tetragonal Hf3VCN3 (space group I4mm, tetragonal) (in the unit cell of Hf3ZrCN3) was studied in r²SCAN, where its electronic density of states near the Fermi level (within about 0.2 eV) equals 0.482 states/eV per atom.
orthorhombic InB2Sb3 (space group Imm2, orthorhombic) was studied in PBEsol, where its electronic density of states near the Fermi level (within about 0.2 eV) equals 0.123 states/eV per atom.
Within PBE+D3(BJ), trigonal PtMoSe3Te (space group P3m1, trigonal) is found to have an electronic density of states near the Fermi level (within about 0.2 eV) of 0.435 states/eV per atom.
Within r²SCAN, tetragonal Zr2TaC3 (space group I4/mmm, tetragonal) is found to have an electronic density of states near the Fermi level (within about 0.2 eV) of 0.219 states/eV per atom.
Within vdW-DF2, CrNbS2Se2 (space group P2/m) (+2.4% uniaxial strain along [010]) is found to have an electronic density of states near the Fermi level (within about 0.2 eV) of 0.383 states/eV per atom, a spin polarization ratio near the Fermi energy of 23.41 % and a maximum atom-resolved spin moment of 2.713 μ_B.
monoclinic ZrW2TiSi4 (space group Pm, monoclinic) (under biaxial strain of -0.75% in the (001) plane) was studied in PBEsol, where its electronic density of states near the Fermi level (within about 0.2 eV) equals 0.661 states/eV per atom.
Within PBE, tetragonal LiAg2Al (space group P4/mmm, tetragonal) ((001) biaxial strain, ε∥ = +1.5%, ε⊥ = 0) is found to have an electronic density of states near the Fermi level (within about 0.2 eV) of 0.259 states/eV per atom, an average vF of 11.91 10⁵ m/s, a strain energy Es of 3.064 meV/atom and a mean biaxial stress (tension positive) of 2.216 GPa.
trigonal Pt2NiCuAl5 (space group P3m1, trigonal) (at p = 3 GPa) was studied in RPBE, where its electronic density of states near the Fermi level (within about 0.2 eV) equals 0.526 states/eV per atom.
Within PBE+rVV10L, trigonal TaMoSe3Te (space group P3m1, trigonal) is found to have an electronic density of states near the Fermi level (within about 0.2 eV) of 0.459 states/eV per atom.
Within r²SCAN, Te (space group Pm-3m) (+3.38% shear strain between [100] and [001]) is found to have an electronic density of states near the Fermi level (within about 0.2 eV) of 0.547 states/eV per atom, an average vF of 16.09 10⁵ m/s, a strain energy Es of 0.283 meV/atom and a τ_shear of 0.125 GPa.
Within rSCAN, tetragonal Bi (space group P4/nmm, tetragonal) (remark: doubtful) is found to have an electronic density of states near the Fermi level (within about 0.2 eV) of 0.631 states/eV per atom and a total energy with respect to the Pm-3m structure of -14.76 meV/atom.
YNi4Al (space group P-6m2) (+2% biaxial strain in the (10-10) plane, other dimensions held) was studied in PBE, where its electronic density of states near the Fermi level (within about 0.2 eV) equals 0.736 states/eV per atom, its strain energy Es equals 10.60 meV/atom and its mean biaxial stress (tension positive) equals 5.802 GPa.
hexagonal ReMoTe4 (space group P-6m2, hexagonal) was studied in r2SCAN+rVV10, where its electronic density of states near the Fermi level (within about 0.2 eV) equals 0.594 states/eV per atom.
ZrTiGe2 (space group R-3m) (-0.8% uniaxial strain along [0001]) was studied in LDA, where its electronic density of states near the Fermi level (within about 0.2 eV) equals 0.275 states/eV per atom.
Within r²SCAN, orthorhombic NbWMo2 (space group Cmm2, orthorhombic) is found to have an electronic density of states near the Fermi level (within about 0.2 eV) of 0.449 states/eV per atom and an average vF of 7.167 10⁵ m/s.
Within PBEsol, tetragonal Pb2ZrNbO6 (space group P4/mmm, tetragonal) (+1.5% uniaxial strain parallel to [110]) is found to have an electronic density of states near the Fermi level (within about 0.2 eV) of 0.329 states/eV per atom, a strain energy Es of 1.388 meV/atom and a longitudinal stress in uniaxial tension (+) or compression (−) of 2.202 GPa.
Measurements on Ge (Fd-3m) find a Young's modulus of 132 GPa and a microindentation hardness of 800 kgf/mm² (single crystal). Measurements on Ge (cubic, Fd-3m) find a shear modulus of 53.82 GPa (298 K) and a Poisson's ratio of 0.278. Within PBEsol, Ge (space group Ia-3) is found to have an electronic density of states near the Fermi level (within about 0.2 eV) of 0.193 states/eV per atom, a Hill shear modulus of 38.81 GPa, an E_VRH of 97.41 GPa, an energy with respect to the hexagonal diamond structure of 95.03 meV/atom, a Poisson's ratio (Voigt–Reuss–Hill average) of 0.255 and an empirically predicted hardness HV of 5.861 GPa.
Within LDA, tetragonal Y2Ti2O3S3 (space group P-4m2, tetragonal) (at p = 5 GPa) is found to have an electronic density of states near the Fermi level (within about 0.2 eV) of 0.622 states/eV per atom and a maximum atom-resolved spin moment of 0.000 μ_B.
trigonal VSTe (space group P-3m1, trigonal) was studied in LDA, where its electronic density of states near the Fermi level (within about 0.2 eV) equals 0.943 states/eV per atom and its maximum atom-resolved spin moment equals 0.000 μ_B.
ZrTa (space group Pm-3m) was studied in r²SCAN, where its electronic density of states near the Fermi level (within about 0.2 eV) equals 1.858 states/eV per atom, its average vF equals 4.286 10⁵ m/s and its total energy with respect to the P-3m1 structure equals -32.63 meV/atom.
Within PBE, trigonal TaNbMo2P4 (space group P3m1, trigonal) (+1.8% [1-100]/[0001] shear strain) is found to have an electronic density of states near the Fermi level (within about 0.2 eV) of 0.457 states/eV per atom, a strain energy Es of 2.770 meV/atom and a τ_shear of 3.233 GPa.
Within PBE+D3, hexagonal LaCu2 (space group P6/mmm, hexagonal) (under biaxial strain of -0.5% in the (11-20) plane) is found to have an electronic density of states near the Fermi level (within about 0.2 eV) of 0.584 states/eV per atom and an average vF of 5.551 10⁵ m/s.
tetragonal HfNbCN (space group P4/mmm, tetragonal) (under biaxial strain of +1% in the (001) plane) was studied in LDA, where its electronic density of states near the Fermi level (within about 0.2 eV) equals 0.351 states/eV per atom and its average vF equals 8.020 10⁵ m/s.
Within PBEsol, RuBiFe2O6 (space group R3) (remark: doubtful) is found to have an electronic density of states near the Fermi level (within about 0.2 eV) of 0.538 states/eV per atom, a spin polarization ratio near the Fermi energy of -80.92 % and a maximum atom-resolved spin moment of 3.551 μ_B.